Computed values

| crystal | space group | case | functional | remark | result |
|---|---|---|---|---|---|
| Co3RuAl4 | Im-3m | - | MS-B86bl | - | N(E) within ~0.2 eV of EF 0.220 states/eV per atom |
| trigonal Ca1 O6 W2 | P-31m, No. 162 | - | r2SCAN | - | a-axis lattice constant 5.105 Å; length of lattice vector c 5.199 Å; density 7.128 g/cm³; ⟨dNN⟩ 2.023 Å |
| orthorhombic F6 Ni1 Sr2 | Cmce, No. 64 | - | PBEsol | - | formation enthalpy -3.09 eV atom⁻¹ |
| triclinic C14H10Br4FeS9 | P-1, No. 2 | under an applied pressure of 2 GPa | PET-OMat-S+D3(BJ) (machine-learned potential) | - | lowest zone-centre optic mode frequency (negative when imaginary) 20.93 cm⁻¹ |
| Co3IrNi2 | P2/m | - | r2SCAN | - | magnetic moment 1.28 μB/atom |
| tetragonal Co3 Ni2 | P4/mmm, No. 123 | (110) biaxial strain, ε = +1.5% | PBEsol+DMFT | - | maximum long-time d-shell magnetic moment in the paramagnetic phase 1.086 μ_B; maximum equal-time d-shell moment 1.689 μ_B; effective mass enhancement 2.489 |
| orthorhombic Sc2 Se2 Te1 | Immm, No. 71 | (001) biaxial strain, ε = +1% | PBEsol | - | directionally averaged hole effective mass (harmonic mean) 0.221 m0; E_strained − E_unstrained 1.940 meV/atom; mean in-plane stress σ∥ (positive = tensile) 1.185 GPa |
| orthorhombic As1 F1 Sr1 | Cmcm, No. 63 | in the BaAsF lattice | HSE06 | doubtful: the k-mesh, or the interpolation on it, may be too coarse | N(E) within ~0.2 eV of EF 0.171 states/eV per atom |
| monoclinic Ga1 Mg1 N3 Si1 | Cc, No. 9 | - | MACE-MPA-0 (machine-learned potential) | - | cell volume per atom 11.1 A^3/atom |
| hexagonal Mo2 Nb1 S8 Ti1 | P-6m2, No. 187 | - | r²SCAN+D3(BJ) | - | cell volume per atom 18.5 A^3/atom |
| rhombohedral Fe1 O6 Sc2 V1 | R3, No. 146 | - | MACE-MPA-0 (machine-learned potential) | - | Hill shear modulus 64.55 GPa; Young's modulus (Voigt–Reuss–Hill average) 171.3 GPa; elastic stiffness constant C11 269.1 GPa; elastic stiffness constant C12 142.6 GPa; elastic stiffness constant C13 113.2 GPa; elastic stiffness constant C33 222.2 GPa |
| tetragonal Au1 Cu2 Li1 | I-4m2, No. 119 | - | r2SCAN | - | a-axis lattice constant 3.751 Å; length of lattice vector c 7.471 Å; density 10.46 g/cm³; ⟨dNN⟩ 2.647 Å; min. Au–1NN distance 2.647 Å; d_max from Au to its first coordination shell 2.652 Å |
| BaCaPb | Pnma | -1% biaxial strain in the (100) plane | r2SCAN | - | d_max from Ca to its first coordination shell 3.318 Å; perpendicular strain ε⊥ along the (100) normal 0.636 % |
| triclinic Hf1 Pd1 S6 Zr1 | P1, No. 1 | (010) biaxial strain, ε = +1% | HSE06+D3 | - | calculated direct band gap 1.758 eV; E_strained − E_unstrained 2.155 meV/atom; mean in-plane stress σ∥ (positive = tensile) 1.646 GPa |
| Mg6Te5Se | C2/m | -1.2% uniaxial strain along [010] | WC | doubtful | me* 0.21 m0 |
| CaLa2IrO6 | R-3 | - | vdW-DF-cx | - | N(E) within ~0.2 eV of EF 0.517 states/eV per atom; spin polarization near the Fermi level -79.42 %; largest single-site spin moment (m_max) 0.575 μ_B |
| monoclinic Al1 Ga3 N2 P2 | Pm, No. 6 | - | PBEsol | - | strong-absorption edge at α = 10 × 10⁴ cm⁻¹ 2.436 eV; reflectance at 589 nm 30.41 %; refractive index at 589 nm 3.442; extinction coefficient at 589 nm 0.232; refractive index at 193 nm 1.920; extinction coefficient at 193 nm 2.547 |
| hexagonal O1 Sr1 | P63/mmc, No. 194 | (11-20) biaxial strain, ε = -1% | TASK | - | median of the optical transition energies 10.77 eV |
| tetragonal Rh1 V1 | P4/mmm, No. 123 | - | r2SCAN | - | bulk modulus B 254 GPa |
| NaHf2N3 | P-3m1 | - | r2SCAN | doubtful | directionally averaged hole effective mass (harmonic mean) 0.476 m0 |
| monoclinic N1 Nb1 Ta1 | Cm, No. 8 | (001) biaxial strain, ε = -0.75% | r2SCAN | - | N(E) within ~0.2 eV of EF 0.348 states/eV per atom; mean in-plane stress σ∥ (positive = tensile) -3.417 GPa |
| tetragonal In1 Lu1 O1 Se2 | P4/nmm, No. 129 | - | TM | doubtful | directionally averaged hole effective mass (harmonic mean) 0.932 m0 |
| CaO2 | C2/c | - | HSE06 | doubtful | me* 0.89 m0 |
| hexagonal Mo2 S8 Ta1 Ti1 | P-6m2, No. 187 | - | WC | - | N(E) within ~0.4 eV of EF 0.297 states/eV per atom |
| AlSCl | R3m | -0.8% uniaxial strain along [11-20] | rev-vdW-DF2 | - | calculated band-gap energy 3.56 eV |
| monoclinic Hf1 N4 Zn2 Zr1 | P2/m, No. 10 | - | HSE06 | - | calculated direct band gap 2.950 eV; Hill shear modulus 61.94 GPa; Young's modulus (Voigt–Reuss–Hill average) 169.0 GPa; Poisson's ratio (Voigt–Reuss–Hill average) 0.364; longitudinal acoustic velocity (polycrystalline average) 5.861 km s⁻¹; S-wave velocity of the polycrystalline material 2.708 km s⁻¹ |
| cubic Lu3 Sb4 Sc1 | Pm-3m, No. 221 | - | HSE06 | - | calculated band-gap energy 0.00 eV |
| trigonal Al2 Ga1 P3 | P3m1, No. 156 | - | r2SCAN | - | calculated direct band gap 2.537 eV |
| cubic Ba1 In1 O6 Sr1 V1 | F-43m, No. 216 | - | optB88-vdW | - | calculated band-gap energy 1.75 eV |
| orthorhombic Al1 Fe14 Sn1 | Cmmm, No. 65 | (010) biaxial strain, ε = +2% | r2SCAN | - | magnetic moment 2.31 μB/atom |
| trigonal In3 N1 P2 | P3m1, No. 156 | - | r2SCAN | - | density 5.246 g/cm³; ⟨dNN⟩ 2.362 Å; a-axis lattice constant 3.965 Å; length of lattice vector c 9.776 Å |
| orthorhombic As3 Ga4 In1 P2 | Imm2, No. 44 | (001) biaxial strain, ε = -4.5% | PET-OMAD-S (machine-learned potential) | - | E_strained − E_unstrained 31.29 meV/atom; mean in-plane stress σ∥ (positive = tensile) -5.194 GPa |